Relaxed structures from a DFT study of these cases:
- the sublimation Ga2(CH2SiMe3)4(dmae)2(s) → Ga2(CH2SiMe3)4(dmae)2(g) (CH2SiMe3 has SMILES C[Si](C)(C)[CH2-]); molecular crystal, hypothetical packing copied from the In analogue
- the sublimation 1/2 Ga2(CH2SiMe3)4(dmae)2(s) → GaC12H32NOSi2(g) (CH2SiMe3 has SMILES C[Si](C)(C)[CH2-]); molecular crystal, hypothetical packing copied from the In analogue
- solid Ga2(CH2SiMe3)4(dmae)2 (CH2SiMe3 has SMILES C[Si](C)(C)[CH2-]); molecular crystal, hypothetical packing copied from the In analogue
- gaseous Ga2(CH2SiMe3)4(dmae)2 (CH2SiMe3 has SMILES C[Si](C)(C)[CH2-]); hypothetical packing copied from the In analogue
- gaseous GaC12H32NOSi2, the monomer of Ga2(CH2SiMe3)4(dmae)2 (CH2SiMe3 has SMILES C[Si](C)(C)[CH2-]); hypothetical packing copied from the In analogue

They can include metastable forms, forms that only their symmetry keeps from distorting, and reference structures, such as a clean host or a free molecule. Many lattices were held, and may come from another functional.

The crystal (GaC12H32NOSi2), relaxed in rev-vdW-DF2 with the lattice free:
{"group": "C2/c", "cell": {"a": 9.749, "b": 17.447, "c": 21.475, "beta": 98.55}, "sites": [["C", "8f", 0.0478, 0.3021, 0.6603], ["C", "8f", 0.0567, 0.0567, 0.6468], ["C", "8f", 0.0645, 0.3459, 0.0453], ["C", "8f", 0.1302, 0.4003, 0.335], ["C", "8f", 0.1426, 0.1949, 0.3651], ["C", "8f", 0.1567, 0.2257, 0.0858], ["C", "8f", 0.1589, 0.4405, 0.6], ["C", "8f", 0.1661, 0.1463, 0.5434], ["C", "8f", 0.2122, 0.3416, 0.1461], ["C", "8f", 0.2331, 0.0933, 0.2624], ["C", "8f", 0.2381, 0.3009, 0.2096], ["C", "8f", 0.249, 0.0207, 0.0661], ["Ga", "8f", 0.072, 0.2907, 0.3217], ["H", "8f", 0.0023, 0.2837, 0.6125], ["H", "8f", 0.0168, 0.3146, 0.4858], ["H", "8f", 0.0232, 0.4018, 0.0572], ["H", "8f", 0.031, 0.3373, 0.8211], ["H", "8f", 0.0339, 0.107, 0.6746], ["H", "8f", 0.0353, 0.0457, 0.8887], ["H", "8f", 0.039, 0.4307, 0.3478], ["H", "8f", 0.0531, 0.1551, 0.3602], ["H", "8f", 0.0656, 0.2504, 0.6898], ["H", "8f", 0.0705, 0.0069, 0.6787], ["H", "8f", 0.072, 0.4741, 0.6135], ["H", "8f", 0.0765, 0.1972, 0.0524], ["H", "8f", 0.0847, 0.1233, 0.5069], ["H", "8f", 0.1249, 0.4178, 0.5523], ["H", "8f", 0.126, 0.1989, 0.5627], ["H", "8f", 0.1431, 0.4226, 0.288], ["H", "8f", 0.1527, 0.3562, 0.019], ["H", "8f", 0.1534, 0.0497, 0.2673], ["H", "8f", 0.1557, 0.0403, 0.0345], ["H", "8f", 0.1656, 0.2091, 0.4158], ["H", "8f", 0.1672, 0.4862, 0.9628], ["H", "8f", 0.1741, 0.4002, 0.1523], ["H", "8f", 0.1798, 0.1894, 0.1278], ["H", "8f", 0.1808, 0.4356, 0.7562], ["H", "8f", 0.1857, 0.1359, 0.2277], ["H", "8f", 0.1889, 0.1535, 0.8736], ["H", "8f", 0.1963, 0.2504, 0.7933], ["H", "8f", 0.2024, 0.1596, 0.7559], ["H", "8f", 0.2196, 0.4335, 0.8993], ["H", "8f", 0.2454, 0.3374, 0.4802], ["H", "8f", 0.2463, 0.4798, 0.5971], ["H", "8f", 0.2476, 0.2689, 0.9363], ["N", "8f", 0.1064, 0.301, 0.1025], ["O", "8f", 0.112, 0.2792, 0.23], ["Si", "8f", 0.2101, 0.3608, 0.6586], ["Si", "8f", 0.2144, 0.072, 0.6068]]}

A free molecule (24 C, 2 Ga, 64 H, 2 N, 2 O and 4 Si atoms), relaxed in rev-vdW-DF2:
98
pbc="F F F"
H 2.997 0.431 -0.609
H 2.954 0.971 1.085
H -3.054 -1.222 0.152
H -2.852 -0.067 -1.184
H 1.067 4.008 2.329
H 1.911 2.445 2.283
H 2.797 3.945 1.85
H 0.403 5.107 0.348
H 2.1 5.173 -0.227
H 0.827 4.44 -1.254
H -1.289 -4.562 0.4
H -2.164 -3.077 0.833
H -2.924 -4.263 -0.279
H -0.292 -4.828 -1.723
H -1.876 -4.613 -2.534
H -0.482 -3.58 -2.986
H 3.372 2.901 -0.345
H 2.017 2.468 -1.43
H -3.185 -2.434 -1.959
H -1.693 -1.658 -2.567
H -1.549 -0.777 3.898
H -1.895 -1.146 2.195
H -3.203 -1.226 3.419
H -4.49 2.361 1.538
H -5.104 0.85 2.246
H -4.14 0.804 0.754
H -3.306 3.036 4.311
H -2.171 1.923 5.109
H -3.89 1.486 4.961
H -4.367 1.781 -1.307
H -4.872 2.984 -2.508
H -3.934 1.564 -3.023
H -1.862 5.142 -0.365
H -3.595 5.161 -0.755
H -2.959 3.972 0.406
H -1.235 4.925 -3.416
H -1.994 3.653 -4.396
H -2.982 4.983 -3.745
H 0.901 -0.841 4.084
H 1.495 0.147 2.733
H 2.594 -0.294 4.079
H 4.27 -2.912 1.18
H 4.718 -1.813 2.503
H 3.996 -1.163 1.016
H 2.691 -4.571 3.256
H 1.412 -3.818 4.237
H 3.119 -3.411 4.537
H 2.057 -4.655 -2.033
H 3.829 -4.577 -2.126
H 2.983 -3.911 -0.709
H 4.57 -1.273 -1.2
H 5.294 -1.932 -2.679
H 4.402 -0.395 -2.743
H 1.904 -3.256 -4.819
H 2.766 -1.727 -5.101
H 3.682 -3.236 -4.87
H -0.348 1.807 2.656
H -1.374 3.075 1.974
H -1.109 1.252 -2.291
H -0.094 2.659 -2.016
H -0.012 -2.704 1.769
H 1.148 -3.641 0.817
H 1.489 -0.302 -2.396
H 0.489 -1.673 -2.847
O 1.116 0.464 0.273
O -1.129 -0.499 -0.104
C 2.409 1.019 0.12
C -2.365 -0.91 -0.658
C 1.819 3.419 1.786
C 1.172 4.56 -0.217
C -1.966 -3.785 0.018
C -0.981 -4.081 -2.144
C 2.35 2.459 -0.378
C -2.184 -2.046 -1.66
C -2.304 -0.673 3.101
C -4.242 1.304 1.729
C -3.047 1.973 4.443
C -4.05 2.31 -2.219
C -2.741 4.5 -0.536
C -2.141 4.306 -3.521
C 1.773 -0.652 3.436
C 3.961 -2.004 1.724
C 2.382 -3.633 3.747
C 2.931 -4.025 -1.803
C 4.415 -1.397 -2.283
C 2.796 -2.673 -4.535
C -1.209 1.982 1.985
C -1.002 2.149 -1.652
C 0.948 -2.633 1.225
C 1.314 -1.372 -2.178
N 1.392 3.252 0.396
N -1.333 -3.106 -1.115
Si -2.683 1.147 2.783
Si -2.459 3.292 -1.96
Si 2.254 -2.219 2.502
Si 2.835 -2.353 -2.674
Ga -0.579 1.473 0.176
Ga 0.591 -1.443 -0.32

A free molecule (12 C, 1 Ga, 32 H, 1 N, 1 O and 2 Si atoms), relaxed in rev-vdW-DF2:
49
pbc="F F F"
H 4.124 0.641 1.855
H 3.424 -0.979 1.629
H -0.112 -2.057 2.441
H 1.66 -2.139 2.277
H 0.934 -1.783 3.879
H -1.179 0.07 2.929
H -0.071 0.408 4.298
H -0.21 1.571 2.936
H 2.561 0.023 3.768
H 2.07 1.493 2.86
H 3.27 -2.126 -2.239
H 2.985 -0.378 -2.155
H 2.91 -1.224 -3.729
H -1.256 -0.417 -3.097
H -0.017 -0.357 -4.371
H 0.109 0.718 -2.961
H -0.702 -3.507 -3.021
H 0.929 -4.116 -2.654
H 0.604 -3.331 -4.218
H -2.355 2.065 -2.552
H -3.836 2.6 -1.722
H -2.394 3.645 -1.739
H -2.525 -0.498 0.898
H -3.942 0.086 -0.004
H -2.53 -0.552 -0.878
H -2.559 2.3 2.356
H -2.445 3.795 1.399
H -3.923 2.805 1.337
H 1.117 -2.359 -0.069
H -0.582 -1.92 -0.371
H 0.133 2.162 -1.007
H 0.114 2.57 0.7
O 2.628 0.547 0.433
C 3.175 0.11 1.645
C 0.837 -1.625 2.789
C -0.208 0.507 3.204
C 2.202 0.402 2.791
C 2.666 -1.304 -2.658
C -0.175 -0.298 -3.281
C 0.374 -3.297 -3.14
C -2.735 2.6 -1.667
C -2.84 0.048 -0.007
C -2.822 2.759 1.39
C 0.463 -1.61 -0.55
C -0.241 1.816 -0.025
N 0.868 -0.184 2.473
Si 0.831 -1.626 -2.391
Si -2.121 1.795 -0.076
Ga 0.793 0.153 0.294

A free molecule (12 C, 1 Ga, 32 H, 1 N, 1 O and 2 Si atoms), relaxed in rev-vdW-DF2:
49
pbc="F F F"
H 0.468 2.214 2.956
H 0.978 0.538 3.256
H 0.241 -1.498 2.904
H -1.221 -1.708 3.927
H -1.086 -2.547 2.345
H -3.393 0.161 1.585
H -3.144 -1.608 1.565
H -3.384 -0.761 3.128
H -1.369 0.729 3.971
H -1.803 1.574 2.448
H 2.359 -2.628 2.074
H 2.465 -0.839 2.023
H 3.873 -1.836 1.589
H 2.664 -0.163 -2.177
H 4.032 -0.226 -1.046
H 2.57 0.692 -0.609
H 2.609 -3.315 -2.199
H 2.527 -4.212 -0.666
H 4.004 -3.315 -1.093
H -0.342 3.891 -0.956
H 0.905 2.632 -0.981
H 0.624 3.641 -2.43
H -1.081 -0.07 -3.765
H 0.027 1.212 -4.308
H 0.493 0.146 -2.964
H -3.275 2.14 -3.516
H -3.017 3.544 -2.455
H -2.101 3.397 -3.973
H -0.046 -2.619 0.194
H 0.016 -1.9 -1.419
H -2.359 1.664 -0.074
H -2.65 0.251 -1.122
O 0.629 1.032 1.26
C 0.315 1.168 2.618
C -0.848 -1.623 2.889
C -2.936 -0.681 2.12
C -1.15 0.803 2.887
C 2.775 -1.769 1.522
C 2.932 -0.22 -1.109
C 2.902 -3.289 -1.137
C 0.131 3.124 -1.591
C -0.354 0.684 -3.419
C -2.51 2.828 -3.122
C 0.339 -1.751 -0.373
C -1.869 0.943 -0.754
N -1.48 -0.478 2.205
Si 2.216 -1.752 -0.28
Si -1.151 1.89 -2.206
Ga -0.527 -0.091 0.279
